Computed values

Formula & Space group & Case & Functional & Remark & Result \\
\hline
Al₂C & P6₃/mmc, #194 & - & mBEEF & - & density of electronic states g(E) within roughly 0.2 eV on either side of the Fermi level 0.048 states/eV per atom \\
Cu₃PtGa₄ & P4/mmm, #123 & - & HSE06 & doubtful & density of electronic states g(E) within roughly 0.2 eV on either side of the Fermi level 0.256 states/eV per atom \\
V₂BC & Amm2, #38 & - & r2SCAN+rVV10 & - & density of electronic states g(E) within roughly 0.2 eV on either side of the Fermi level 0.482 states/eV per atom; mean Fermi velocity ⟨vF⟩ 4.201 10⁵ m/s \\
BaMgAg₂Al & I4̄m2, #119 & - & N12 & - & density of electronic states g(E) within roughly 0.2 eV on either side of the Fermi level 0.548 states/eV per atom \\
ZrTiCu & P4/mmm, #123 & - & r2SCAN+SOC & - & density of electronic states g(E) within roughly 0.2 eV on either side of the Fermi level 0.558 states/eV per atom \\
FeSi-type PtAl & - & +0.8% biaxial strain in the (111) plane & WC & - & density of electronic states g(E) within roughly 0.2 eV on either side of the Fermi level 0.213 states/eV per atom \\
Rh₂CuSi & Fm3̄m, #225 & - & PBEsol & - & density of electronic states g(E) within roughly 0.2 eV on either side of the Fermi level 0.378 states/eV per atom; mean Fermi velocity ⟨vF⟩ 5.298 10⁵ m/s \\
NbW₂Mo & Fm3̄m, #225 & - & HSE06 & - & density of electronic states g(E) within roughly 0.2 eV on either side of the Fermi level 0.335 states/eV per atom; mean Fermi velocity ⟨vF⟩ 9.468 10⁵ m/s \\
Mo₃Se₄Te₂ & P3̄m1, #164 & - & LDA & - & density of electronic states g(E) within roughly 0.2 eV on either side of the Fermi level 0.293 states/eV per atom \\
Pt₂Al₃ & I4/mmm, #139 & on the lattice of Ru2Al3 & r2SCAN & - & density of electronic states g(E) within roughly 0.2 eV on either side of the Fermi level 0.207 states/eV per atom; isotropically averaged Drude plasma energy 6.341 eV; unscreened plasma energy in the basal plane 6.736 eV; intraband plasma frequency ωp (E ∥ c) 5.467 eV; orientation-averaged ρλ product 12.85 10⁻¹⁶ Ω m²; basal-plane ρλ 11.87 10⁻¹⁶ Ω m² \\
VFeRhPt & Pmmm, #47 & -0.5% uniaxial strain along [001] & optB88-vdW & doubtful & density of electronic states g(E) within roughly 0.2 eV on either side of the Fermi level 0.565 states/eV per atom; mean Fermi velocity ⟨vF⟩ 3.612 10⁵ m/s; degree of spin polarisation around EF -66.84 %; largest on-site spin moment 2.674 Bohr magnetons \\
TaAu₃ & P6̄m2, #187 & - & PBEsol & - & density of electronic states g(E) within roughly 0.2 eV on either side of the Fermi level 0.445 states/eV per atom; mean Fermi velocity ⟨vF⟩ 6.237 10⁵ m/s; isotropically averaged Drude plasma energy 5.639 eV; unscreened plasma energy in the basal plane 6.041 eV; intraband plasma frequency ωp (E ∥ c) 4.735 eV; orientation-averaged ρλ product 11.23 10⁻¹⁶ Ω m² \\
SiTe & P6₃/mmc, #194 & - & r2SCAN-L & - & density of electronic states g(E) within roughly 0.2 eV on either side of the Fermi level 0.322 states/eV per atom; mean Fermi velocity ⟨vF⟩ 6.769 10⁵ m/s \\
TiNb₄ & R3̄m, #166 & - & BLYP & - & density of electronic states g(E) within roughly 0.2 eV on either side of the Fermi level 1.666 states/eV per atom \\
LaPtTe & P6̄m2, #187 & - & HSE12 & - & density of electronic states g(E) within roughly 0.2 eV on either side of the Fermi level 0.552 states/eV per atom; mean Fermi velocity ⟨vF⟩ 4.701 10⁵ m/s; Voigt–Reuss–Hill shear modulus 45.36 GPa; aggregate Young's modulus Y (VRH) 117.4 GPa; c11 188.2 GPa; c12 97.68 GPa \\
Zr₂NbSi₂ & P4/mbm, #127 & - & mBEEF & - & density of electronic states g(E) within roughly 0.2 eV on either side of the Fermi level 0.387 states/eV per atom \\
As₅P₃ & P3m1, #156 & +3% uniaxial strain along [11-20], other dimensions held & rev-vdW-DF2 & - & density of electronic states g(E) within roughly 0.2 eV on either side of the Fermi level 0.153 states/eV per atom \\
CuZn₂Ge & P6₃/mmc, #194 & on the lattice of IrZn2Ge & r2SCAN & - & density of electronic states g(E) within roughly 0.2 eV on either side of the Fermi level 0.301 states/eV per atom \\
CdZrZn₂ & P4/mmm, #123 & - & LDA & - & density of electronic states g(E) within roughly 0.2 eV on either side of the Fermi level 0.459 states/eV per atom; mean Fermi velocity ⟨vF⟩ 6.085 10⁵ m/s \\
HfZr2 & I4/mmm & - & vdW-DF2 & - & density of electronic states g(E) within roughly 0.2 eV on either side of the Fermi level 1.626 states/eV per atom; mean Fermi velocity ⟨vF⟩ 3.527 10⁵ m/s \\
YNi₃Ga₂ & Cmmm, #65 & - & LDA & - & density of electronic states g(E) within roughly 0.2 eV on either side of the Fermi level 0.765 states/eV per atom \\
LaPtIn₃ & I4mm, #107 & - & r2SCAN+rVV10 & - & density of electronic states g(E) within roughly 0.2 eV on either side of the Fermi level 0.461 states/eV per atom; isotropically averaged Drude plasma energy 4.768 eV; unscreened plasma energy in the basal plane 4.952 eV; intraband plasma frequency ωp (E ∥ c) 4.377 eV; orientation-averaged ρλ product 15.17 10⁻¹⁶ Ω m²; basal-plane ρλ 13.97 10⁻¹⁶ Ω m² \\
Hf4ZnC2S & P-6m2 & on the lattice of Hf4ZnN2S & MS-PBEl & - & density of electronic states g(E) within roughly 0.2 eV on either side of the Fermi level 0.504 states/eV per atom \\
ordered HfTa₀.₅Nb₀.₅C₂ & P2/m, #10 & - & OFR2 & - & density of electronic states g(E) within roughly 0.2 eV on either side of the Fermi level 0.305 states/eV per atom \\